Calculated properties

| compound | space group | case | theory | remark | E_form [eV] |
|---|---|---|---|---|---|
| triclinic scandium(III) telluride | P-1 | point defect Cu_i×, 30-atom cell, Te-rich | DFT-LDA | doubtful: it includes the strain energy of another functional's geometry | 0.38 |
| triclinic Ta3WMo8 | P1 | point defect V_Ta× (site 1 of 3), 24-atom cell, from the pure elements | hybrid DFT (HSE06) | doubtful: it includes the strain energy of another functional's geometry | 5.07 |
| MnGa2S3Te | P1 | neutral Ga vacancy (site 1 of 2), 35-atom cell, from the pure elements | MACE-MPA-0 (machine-learned potential) | - | 2.32 |
| tetragonal Y5PdAl4 | P4/mmm | point defect V_Y× (site 1 of 3), 40-atom cell, from the pure elements | r2SCAN-L | doubtful: it includes the strain energy of another functional's geometry | 1.57 |